First-principles data

Crystal; Space group; Case; Theory; Remark; Surface energy σ [J/m2]
magnesium platinum palladium germanide Mg4PtPdGe2; #187; (11-20) surface, 10.9 Å thick film; PET-MAD-S 1.6 (machine-learned potential); -; 1.0
NiPt intermetallic; #156; (11-20) surface, 4.0 Å thick film; DFT-PBEsol; -; 2.4
Mg3Y3RhPd2; P-62m; (10-10) surface, 6.3 Å film; optPBE-vdW; doubtful: it includes the strain energy of another functional's geometry; 1.2
Co4PdNi; P3m1; (11-20) surface, 3.8 Å film; DFT-PBEsol; -; 2.6
HgZn2S2Te(100) surface; #44; 4.0 Å thick film; hybrid DFT (HSE06); -; 0.2
Sc3Cu intermetallic; #62; (010) surface, 8.7 Å thick film; vdW-DF-cx; doubtful: it includes the strain energy of another functional's geometry; 1.8
iridium telluride IrTe5; #12; (010) surface, 8.1 Å thick film; DFT-PBEsol; -; 0.7
lanthanum aluminum germanide La8Al2Ge; #12; (001) surface, 13.4 Å thick film; r²SCAN+SOC; doubtful: it includes the strain energy of another functional's geometry; 0.9
Sr4ZnIn3 intermetallic; #123; (110) surface, 13.9 Å thick film; DFT (LDA); doubtful: it includes the strain energy of another functional's geometry; 0.7
Fe5Co3PdNi intermetallic; #99; (110) surface, 5.7 Å thick film; vdW-DF; doubtful: it includes the strain energy of another functional's geometry; 2.0
PdTl2F6; Fm-3m; (110) surface, 6.0 Å film; r²SCAN+SOC; doubtful: it includes the strain energy of another functional's geometry; 0.1
cobalt indium oxide Co3In2O8; #12; (110) surface, 4.9 Å thick film; hybrid DFT (HSE06); doubtful: it includes the strain energy of another functional's geometry; 1.2
niobium nitride Nb3N2; #167; (0001) surface, 10.3 Å thick film; DFT (LDA); doubtful: it includes the strain energy of another functional's geometry; 3.0
m-hafnium dioxide(100) surface; -; 10.0 Å thick film; DFT-PBEsol; -; 1.8
KNaNbOF5(100) surface; #129; 6.0 Å thick film; SevenNet-l3i5 (machine-learned potential); -; 0.2
LuTeH(11-20) surface; #187; 5.8 Å thick film; SCAN+rVV10; doubtful: it includes the strain energy of another functional's geometry; 1.0